Relaxed structures from a DFT study of Be on Si's site at the perfect 60° dislocation in Si (Fd-3m)

They can include metastable forms and reference structures, such as a clean host or a free molecule. Learned potentials proposed many of the starting structures, and made any amorphous part.

The defect in the dipole's cell (BeSi575, charge +2), relaxed in r2SCAN:
576
Lattice="18.2425 -18.9558 -1.0481 21.6862 18.9558 0.6063 0 0 15.3992" pbc="T T T"
Si 23.825 -0.416 -0.152
Si 17.63 -2.76 -0.065
Si 25.961 0.425 -0.145
Si 19.805 -16.2 -0.003
Si 15.386 -15.436 0.01
Si 22.094 -15.402 0.014
Si 20.045 -6.727 0.046
Si 22.258 -5.934 0.049
Si 15.475 -3.596 -0.002
Si 22.106 -3.567 -0.029
Si 24.317 -2.752 -0.004
Si 15.606 -13.088 0.111
Si 22.266 -13.033 0.065
Si 17.819 -12.259 0.072
Si 24.542 -12.271 0.109
Si 17.877 -9.896 0.095
Si 24.591 -9.877 0.108
Si 20.091 -9.093 0.075
Si 13.494 -6.835 0.135
Si 26.843 -6.655 0.127
Si 15.639 -5.951 0.075
Si 11.3 -3.169 0.135
Si 13.527 -9.155 0.16
Si 26.849 -9.079 0.171
Si 29.097 -5.766 0.195
Si 29.097 -3.315 0.152
Si 11.326 -9.888 0.329
Si 31.534 -2.64 0.343
Si 10.896 -0.921 0.326
Si 32.231 -0.332 0.439
Si 9.128 -6.138 0.47
Si 38.786 -0.426 0.502
Si 34.488 0.392 0.505
Si 6.915 -6.788 0.597
Si 9.147 -3.854 0.588
Si 34.817 2.744 0.64
Si 4.996 -2.738 0.755
Si 30.708 3.824 0.843
Si 32.996 6.762 0.857
Si 5.435 -0.403 0.964
Si 7.71 0.318 1.036
Si 1.135 0.411 0.965
Si 30.781 6.108 0.974
Si 8.4 2.626 1.132
Si 28.595 9.861 1.124
Si 29.038 0.888 1.215
Si 10.849 3.293 1.345
Si 10.844 5.744 1.3
Si 26.438 6.811 1.344
Si 13.09 9.056 1.321
Si 26.396 9.13 1.313
Si 24.304 13.072 1.35
Si 28.576 3.134 1.361
Si 17.685 5.909 1.445
Si 24.296 5.929 1.424
Si 13.1 6.631 1.368
Si 19.898 6.703 1.447
Si 19.841 9.069 1.41
Si 15.347 9.855 1.38
Si 22.052 9.875 1.385
Si 22.099 12.238 1.399
Si 15.392 12.25 1.373
Si 17.665 13.015 1.413
Si 24.464 15.424 1.42
Si 15.637 2.727 1.504
Si 17.852 3.543 1.529
Si 24.455 3.576 1.54
Si 17.831 15.386 1.457
Si 20.116 16.184 1.47
Si 22.308 2.739 1.581
Si 13.982 -0.451 1.673
Si 20.54 -0.417 1.743
Si 16.125 0.39 1.669
Si 27.176 -0.313 1.805
Si 22.719 0.396 1.76
Si 16.461 -16.234 1.92
Si 18.713 -15.402 1.916
Si 18.754 -3.568 1.878
Si 14.378 -2.801 1.916
Si 20.944 -2.766 1.873
Si 18.912 -13.042 1.987
Si 14.558 -12.265 2.047
Si 21.154 -12.243 1.987
Si 21.212 -9.873 2
Si 16.788 -9.1 2.025
Si 23.452 -9.087 2.021
Si 16.734 -6.744 2.003
Si 23.417 -6.707 1.987
Si 18.922 -5.931 1.962
Si 25.653 -5.894 2.029
Si 12.362 -3.903 2.042
Si 25.543 -3.51 1.953
Si 27.784 -2.624 2.016
Si 14.603 -9.927 2.082
Si 27.974 -9.924 2.115
Si 30.23 -6.627 2.142
Si 12.435 -6.185 2.111
Si 32.52 -5.887 2.244
Si 10.23 -9.161 2.291
Si 32.639 -3.5 2.275
Si 34.985 -2.763 2.338
Si 31.172 0.689 2.27
Si 10.228 -6.861 2.358
Si 35.494 -0.429 2.426
Si 37.756 0.377 2.443
Si 5.868 -5.961 2.543
Si 8.132 -2.943 2.544
Si 5.946 -3.635 2.649
Si 33.923 3.613 2.632
Si 31.724 2.929 2.696
Si 10.851 -0.887 2.772
Si 34.038 5.94 2.751
Si 2.186 -0.393 2.892
Si 4.472 0.411 2.93
Si 8.572 -0.66 2.956
Si 4.944 2.748 2.989
Si 29.705 6.825 2.955
Si 29.692 9.127 3.024
Si 7.294 3.469 3.057
Si 7.417 5.859 3.092
Si 9.709 6.598 3.201
Si 11.964 9.896 3.227
Si 25.31 9.936 3.23
Si 12.161 2.629 3.327
Si 14.294 5.875 3.316
Si 27.541 6.046 3.256
Si 23.195 6.725 3.343
Si 16.488 9.066 3.316
Si 23.139 9.081 3.307
Si 18.726 9.853 3.335
Si 18.776 12.224 3.337
Si 25.347 12.263 3.262
Si 21.016 13.026 3.333
Si 14.415 3.494 3.397
Si 27.635 3.724 3.397
Si 21.011 5.912 3.384
Si 16.531 6.685 3.359
Si 21.193 15.389 3.388
Si 23.435 16.223 3.369
Si 12.699 0.311 3.503
Si 19 2.746 3.487
Si 25.554 2.787 3.481
Si 21.185 3.552 3.485
Si 17.226 -0.421 3.638
Si 19.394 0.397 3.64
Si 23.922 -0.398 3.71
Si 26.088 0.476 3.726
Si 19.79 -16.194 3.838
Si 15.485 -3.598 3.844
Si 22.109 -3.558 3.82
Si 11.224 -2.987 3.848
Si 17.638 -2.765 3.793
Si 24.328 -2.747 3.849
Si 15.447 -15.437 3.873
Si 22.081 -15.394 3.858
Si 22.261 -13.029 3.913
Si 17.828 -12.255 3.921
Si 17.883 -9.892 3.944
Si 20.096 -9.088 3.923
Si 20.048 -6.721 3.893
Si 15.641 -5.954 3.932
Si 22.264 -5.927 3.898
Si 15.617 -13.081 3.953
Si 24.538 -12.268 3.956
Si 24.589 -9.876 3.956
Si 13.539 -9.181 4.039
Si 26.847 -9.081 4.019
Si 13.51 -6.87 4.04
Si 26.839 -6.657 3.976
Si 29.091 -5.772 4.038
Si 29.081 -3.323 3.99
Si 11.333 -9.905 4.183
Si 31.506 -2.653 4.184
Si 32.062 -0.319 4.205
Si 9.139 -6.088 4.308
Si 34.399 0.399 4.318
Si 6.925 -6.752 4.44
Si 9.141 -3.791 4.413
Si 38.8 -0.428 4.356
Si 34.91 2.727 4.519
Si 5.019 -2.739 4.616
Si 30.789 3.779 4.707
Si 33.006 6.742 4.713
Si 1.124 0.417 4.809
Si 30.794 6.076 4.84
Si 5.533 -0.414 4.853
Si 7.878 0.298 4.971
Si 8.431 2.632 4.992
Si 28.6 9.896 4.971
Si 26.426 6.864 5.143
Si 26.394 9.174 5.135
Si 10.862 3.301 5.203
Si 10.85 5.749 5.154
Si 13.103 6.633 5.219
Si 13.092 9.056 5.172
Si 15.349 9.854 5.231
Si 22.055 9.874 5.241
Si 15.395 12.246 5.224
Si 24.31 13.068 5.21
Si 28.721 2.985 5.34
Si 17.686 5.906 5.302
Si 24.301 5.94 5.267
Si 19.9 6.701 5.308
Si 19.843 9.068 5.265
Si 22.102 12.238 5.253
Si 17.668 13.013 5.262
Si 17.836 15.38 5.305
Si 24.478 15.424 5.283
Si 20.117 16.184 5.318
Si 15.633 2.729 5.363
Si 22.315 2.75 5.427
Si 17.858 3.539 5.4
Si 24.462 3.585 5.393
Si 13.851 -0.494 5.498
Si 16.023 0.38 5.509
Si 20.557 -0.414 5.576
Si 22.723 0.404 5.581
Si 18.761 -3.569 5.733
Si 20.949 -2.763 5.725
Si 27.246 -0.327 5.711
Si 16.488 -16.236 5.79
Si 18.73 -15.404 5.781
Si 18.913 -13.043 5.842
Si 21.155 -12.243 5.841
Si 23.416 -6.707 5.838
Si 18.933 -5.929 5.814
Si 12.292 -3.731 5.805
Si 25.544 -3.513 5.806
Si 14.382 -2.802 5.756
Si 14.587 -12.274 5.903
Si 14.627 -9.947 5.942
Si 21.212 -9.873 5.852
Si 16.799 -9.095 5.877
Si 23.452 -9.088 5.873
Si 16.747 -6.738 5.854
Si 12.39 -6.055 5.927
Si 25.653 -5.896 5.881
Si 27.793 -2.646 5.871
Si 27.974 -9.92 5.964
Si 30.23 -6.622 5.989
Si 10.241 -9.136 6.129
Si 32.52 -5.882 6.089
Si 32.641 -3.494 6.115
Si 10.224 -6.835 6.197
Si 34.985 -2.764 6.182
Si 35.461 -0.426 6.238
Si 31.365 0.642 6.214
Si 37.743 0.38 6.277
Si 5.884 -5.945 6.396
Si 8.193 -2.938 6.418
Si 29.089 0.887 6.418
Si 5.989 -3.617 6.511
Si 34.003 3.624 6.49
Si 31.825 2.928 6.556
Si 34.069 5.95 6.607
Si 2.164 -0.388 6.725
Si 4.432 0.421 6.74
Si 4.935 2.753 6.828
Si 29.712 6.856 6.792
Si 8.772 -0.713 6.912
Si 7.289 3.483 6.896
Si 7.414 5.868 6.937
Si 29.703 9.156 6.863
Si 9.707 6.604 7.049
Si 27.511 6.184 7.066
Si 11.964 9.9 7.076
Si 25.331 9.917 7.093
Si 25.367 12.255 7.118
Si 12.159 2.599 7.185
Si 27.595 3.904 7.151
Si 14.289 5.869 7.168
Si 21.035 5.911 7.241
Si 16.526 6.683 7.21
Si 23.22 6.723 7.202
Si 16.485 9.063 7.166
Si 23.152 9.081 7.163
Si 18.722 9.855 7.185
Si 18.773 12.224 7.189
Si 21.011 13.027 7.182
Si 21.185 15.389 7.237
Si 23.421 16.228 7.212
Si 25.593 2.792 7.317
Si 14.404 3.485 7.25
Si 12.761 0.288 7.426
Si 19.047 2.752 7.353
Si 21.251 3.554 7.366
Si 17.234 -0.411 7.457
Si 23.834 -0.404 7.545
Si 19.417 0.401 7.477
Si 25.975 0.436 7.549
Si 17.634 -2.755 7.638
Si 19.802 -16.199 7.702
Si 15.46 -15.438 7.743
Si 22.091 -15.402 7.716
Si 20.049 -6.721 7.747
Si 15.48 -3.59 7.7
Si 22.111 -3.559 7.672
Si 24.323 -2.742 7.697
Si 15.623 -13.085 7.819
Si 22.265 -13.033 7.766
Si 17.83 -12.253 7.777
Si 24.541 -12.271 7.81
Si 17.884 -9.892 7.798
Si 24.591 -9.876 7.808
Si 20.097 -9.087 7.777
Si 13.502 -6.826 7.834
Si 26.844 -6.653 7.827
Si 15.645 -5.944 7.777
Si 22.263 -5.927 7.751
Si 29.1 -3.316 7.846
Si 11.302 -3.164 7.835
Si 13.541 -9.145 7.859
Si 26.849 -9.079 7.871
Si 29.098 -5.768 7.891
Si 11.342 -9.873 8.026
Si 31.54 -2.652 8.04
Si 10.896 -0.916 8.026
Si 32.228 -0.346 8.127
Si 9.132 -6.129 8.169
Si 38.787 -0.424 8.207
Si 34.497 0.385 8.203
Si 6.915 -6.765 8.294
Si 9.149 -3.846 8.287
Si 34.928 2.723 8.395
Si 4.997 -2.737 8.453
Si 30.819 3.844 8.492
Si 33.024 6.778 8.551
Si 5.434 -0.403 8.663
Si 7.708 0.318 8.734
Si 1.135 0.412 8.668
Si 30.814 6.13 8.675
Si 8.395 2.626 8.83
Si 28.599 9.891 8.819
Si 29.046 0.928 8.864
Si 28.689 3.189 9.049
Si 10.844 3.293 9.043
Si 10.842 5.744 8.999
Si 26.458 6.831 9.045
Si 13.089 9.056 9.02
Si 26.408 9.149 9.015
Si 24.305 13.073 9.049
Si 17.688 5.911 9.148
Si 24.329 5.931 9.133
Si 13.098 6.632 9.067
Si 19.843 9.071 9.111
Si 15.347 9.855 9.08
Si 22.053 9.878 9.087
Si 15.393 12.249 9.072
Si 22.1 12.239 9.099
Si 17.666 13.017 9.113
Si 24.464 15.425 9.12
Si 15.639 2.729 9.207
Si 17.853 3.546 9.237
Si 19.901 6.707 9.151
Si 17.832 15.386 9.159
Si 20.116 16.187 9.171
Si 22.431 2.76 9.32
Si 24.625 3.591 9.303
Si 13.983 -0.447 9.374
Si 20.564 -0.403 9.447
Si 16.125 0.393 9.371
Si 27.204 -0.298 9.491
Si 22.751 0.407 9.471
Si 18.729 -15.402 9.638
Si 18.763 -3.562 9.58
Si 14.382 -2.796 9.617
Si 20.953 -2.754 9.576
Si 16.486 -16.239 9.661
Si 18.917 -13.041 9.694
Si 21.158 -12.239 9.691
Si 21.216 -9.87 9.702
Si 16.79 -9.097 9.728
Si 23.456 -9.081 9.723
Si 16.738 -6.742 9.704
Si 23.423 -6.7 9.687
Si 18.926 -5.925 9.664
Si 25.659 -5.886 9.729
Si 12.367 -3.894 9.742
Si 25.554 -3.499 9.652
Si 27.798 -2.614 9.71
Si 14.563 -12.263 9.751
Si 14.604 -9.925 9.784
Si 27.974 -9.925 9.814
Si 30.23 -6.628 9.841
Si 12.443 -6.174 9.81
Si 32.52 -5.891 9.944
Si 31.168 0.68 9.945
Si 10.247 -9.134 9.984
Si 32.639 -3.506 9.977
Si 34.983 -2.767 10.042
Si 10.239 -6.84 10.058
Si 35.486 -0.432 10.134
Si 37.754 0.376 10.148
Si 5.868 -5.954 10.245
Si 8.133 -2.94 10.245
Si 33.945 3.618 10.336
Si 5.946 -3.63 10.351
Si 31.749 2.909 10.355
Si 10.85 -0.884 10.471
Si 34.042 5.944 10.45
Si 2.186 -0.394 10.594
Si 4.473 0.41 10.631
Si 29.734 6.902 10.636
Si 8.571 -0.658 10.656
Si 4.944 2.747 10.69
Si 29.709 9.188 10.717
Si 7.293 3.468 10.758
Si 7.416 5.858 10.792
Si 9.708 6.597 10.9
Si 11.964 9.896 10.926
Si 25.314 9.939 10.933
Si 12.155 2.629 11.025
Si 14.292 5.876 11.014
Si 27.587 6.109 10.959
Si 23.207 6.725 11.043
Si 16.486 9.068 11.015
Si 23.143 9.081 11.006
Si 18.725 9.856 11.033
Si 18.776 12.226 11.037
Si 25.349 12.266 10.963
Si 21.016 13.028 11.032
Si 14.407 3.495 11.094
Si 21.022 5.913 11.083
Si 16.529 6.688 11.057
Si 21.193 15.39 11.088
Si 23.435 16.224 11.07
Si 12.697 0.312 11.202
Si 19.022 2.746 11.18
Si 21.214 3.555 11.178
Si 28.016 3.838 11.193
Si 17.23 -0.422 11.337
Si 19.399 0.397 11.339
Si 25.85 2.829 11.282
Si 23.97 -0.367 11.413
Si 15.485 -3.604 11.544
Si 22.127 -3.542 11.52
Si 11.223 -2.985 11.548
Si 17.637 -2.767 11.493
Si 24.349 -2.726 11.55
Si 26.162 0.482 11.451
Si 19.803 -16.197 11.552
Si 15.417 -15.437 11.591
Si 22.089 -15.395 11.565
Si 22.264 -13.029 11.615
Si 17.825 -12.255 11.625
Si 17.883 -9.891 11.646
Si 20.098 -9.084 11.624
Si 20.055 -6.715 11.593
Si 15.635 -5.962 11.632
Si 22.271 -5.915 11.598
Si 15.612 -13.082 11.659
Si 24.54 -12.268 11.657
Si 24.59 -9.876 11.656
Si 13.519 -9.199 11.738
Si 26.848 -9.08 11.719
Si 13.502 -6.882 11.739
Si 26.84 -6.657 11.676
Si 29.091 -5.772 11.738
Si 29.082 -3.325 11.691
Si 11.306 -9.926 11.878
Si 31.501 -2.657 11.881
Si 32.037 -0.321 11.901
Si 9.14 -6.084 12.009
Si 34.375 0.403 12.018
Si 6.925 -6.745 12.144
Si 9.14 -3.789 12.115
Si 38.798 -0.431 12.06
Si 34.861 2.735 12.249
Si 30.516 3.739 12.183
Si 5.02 -2.74 12.32
Si 32.968 6.711 12.404
Si 1.125 0.417 12.511
Si 30.74 6.038 12.512
Si 5.535 -0.415 12.554
Si 7.878 0.297 12.672
Si 8.432 2.632 12.692
Si 28.601 9.905 12.674
Si 26.398 9.174 12.838
Si 10.861 3.301 12.902
Si 10.849 5.749 12.853
Si 13.102 6.634 12.918
Si 26.439 6.864 12.858
Si 13.09 9.057 12.872
Si 15.347 9.855 12.931
Si 22.054 9.876 12.937
Si 15.394 12.247 12.926
Si 24.311 13.069 12.91
Si 17.683 5.906 12.996
Si 24.315 5.94 12.964
Si 19.898 6.703 13
Si 19.841 9.07 12.961
Si 22.101 12.239 12.95
Si 17.667 13.011 12.963
Si 17.835 15.378 13.009
Si 24.479 15.423 12.983
Si 20.117 16.182 13.019
Si 15.626 2.726 13.052
Si 22.36 2.751 13.101
Si 17.849 3.538 13.08
Si 24.524 3.587 13.084
Si 13.849 -0.498 13.196
Si 16.02 0.377 13.203
Si 20.566 -0.412 13.271
Si 22.737 0.405 13.275
Be 28.703 2.829 13.26
Si 18.764 -3.57 13.43
Si 20.952 -2.762 13.423
Si 27.27 -0.337 13.444
Si 16.474 -16.236 13.494
Si 18.722 -15.405 13.482
Si 18.911 -13.044 13.542
Si 21.154 -12.244 13.541
Si 23.417 -6.709 13.537
Si 18.93 -5.931 13.513
Si 12.288 -3.738 13.504
Si 25.549 -3.516 13.507
Si 14.378 -2.808 13.454
Si 14.561 -12.284 13.6
Si 14.612 -9.955 13.64
Si 21.211 -9.874 13.551
Si 16.788 -9.101 13.575
Si 23.452 -9.089 13.572
Si 16.743 -6.744 13.553
Si 12.383 -6.064 13.626
Si 25.652 -5.898 13.581
Si 27.797 -2.655 13.576
Si 27.975 -9.92 13.664
Si 30.229 -6.62 13.691
Si 10.226 -9.152 13.828
Si 32.518 -5.878 13.79
Si 32.636 -3.487 13.818
Si 10.216 -6.848 13.896
Si 34.981 -2.762 13.882
Si 35.447 -0.423 13.937
Si 31.324 0.597 13.92
Si 37.734 0.378 13.975
Si 5.884 -5.95 14.103
Si 8.192 -2.94 14.12
Si 33.789 3.64 14.143
Si 5.989 -3.621 14.215
Si 29.084 0.88 14.209
Si 31.528 2.924 14.183
Si 34.032 5.947 14.304
Si 2.166 -0.39 14.424
Si 4.434 0.421 14.441
Si 4.944 2.752 14.531
Si 29.675 6.821 14.485
Si 8.772 -0.715 14.614
Si 7.295 3.483 14.598
Si 7.416 5.868 14.637
Si 29.692 9.126 14.559
Si 9.709 6.604 14.749
Si 27.573 3.822 14.794
Si 27.485 6.113 14.779
Si 11.965 9.902 14.776
Si 25.329 9.916 14.793
Si 25.365 12.253 14.818
Si 12.159 2.597 14.883
Si 14.405 3.484 14.946
Si 14.288 5.868 14.866
Si 21.026 5.911 14.93
Si 16.525 6.682 14.906
Si 23.211 6.727 14.891
Si 16.484 9.063 14.865
Si 23.147 9.082 14.856
Si 18.722 9.852 14.883
Si 18.772 12.222 14.888
Si 21.011 13.024 14.881
Si 21.186 15.386 14.936
Si 23.421 16.226 14.912
Si 19.024 2.747 15.024
Si 25.553 2.776 15.043
Si 21.219 3.55 15.018
Si 12.76 0.285 15.124
Si 17.228 -0.416 15.151
Si 19.41 0.396 15.166
